Computed values

slab of Ge(110) whose top-layer atoms are each capped with one H, etch step (*Ge)(*GeH)2Ge• + FNO(g) → (*Ge)(*GeH)2GeF + NO(g) (the dangling bond taking F from FNO), 1.36 nm² surface cell | r2SCAN+rVV10 | new Ge-F bond length in the product: 1.78 Å